Calculated properties

Crystal; Space group; Method; Density of states N(E) averaged over approximately EF ± 0.4 eV [states/eV per atom]
Hg; P6/mmm; optB88-vdW; 0.158